DFT results

Q: What does GGA-PBE give for the (110) surface of intermetallic TaWMo (I4mm, #107) (11.2 Å thick)?
A: The work function Φ is 4.60 eV.

Q: What does GGA-PBE give for Cd6Hg2MgZnSe10 (P1, #1) (remark: doubtful: it includes the strain energy of another functional's geometry)?
A: The enthalpy of formation is -0.60 eV atom⁻¹.

Task: estimate the PET-MAD-S 1.6 (machine-learned potential) result for a Va_Pt⁰ center in PdPtTe2Se2 (P3m1, #156) (24-atom supercell, referenced to the pure elements).
Answer: formation energy 2.04 eV

Task: estimate the r2SCAN meta-GGA result for the (11-20) surface of Ge3C (P-6m2) (9.0 Å film) (remark: doubtful: it includes the strain energy of another functional's geometry).
Answer: surface energy per unit area -0.05 J/m^2

Task: estimate the r2SCAN meta-GGA result for an Al_Si center in TiTaSi2 (titanium tantalum silicide) (P-6m2, #187) (substitution level 1/18).
Answer: lattice parameter a 2.928 Å, c lattice constant 8.323 Å, average of the 12 shortest interatomic distances from the doping site 2.801 Å and change in cell volume per atom 0.429 %

Task: estimate the PW91 result for the (010) surface of intermetallic AgAl3 (C2/m, #12) (5.9 Å thick) (remark: doubtful: it includes the strain energy of another functional's geometry).
Answer: surface energy per unit area 0.83 J/m^2

Task: estimate the BLYP result for a Bi_Ta center in W2CTa (R-3m, #166) (substitution level 1/7) (remark: doubtful: it includes the strain energy of another functional's geometry).
Answer: energy of substitution 2.49 eV

Q: What does MS2 give for TiVO4 (I-4m2)?
A: The magnetic moment is 0.17 Bohr magnetons per atom.

Task: estimate the PBE+D3(BJ) result for a sheet of In3GaTe2Se2 (Cm) (2 layers) (remark: doubtful).
Answer: electron affinity (EA) 4.42 eV

Task: estimate the PET-OMat-S (machine-learned potential) result for the (11-20) surface of PdNiGe (palladium nickel germanide) (P3m1, #156) (8.1 Å thick).
Answer: surface energy per unit area 1.03 J/m^2

Task: estimate the PBE+D3(BJ) result for a thin (11-20)-oriented layer of Al4C2Si (thickness ≈ 7 Å, indices referred to the ordered cell, Ge substituted for the outermost Si).
Answer: calculated direct band gap 0.527 eV

Task: estimate the GGA-PBEsol result for the (11-20) surface of ordered AlP0.5As0.5 (R3m, #160) (9.9 Å thick).
Answer: average nearest-neighbor distance ⟨d_NN⟩ 2.371 Å, film thickness (nucleus to nucleus) 8.496 Å and shortest interatomic contact 2.322 Å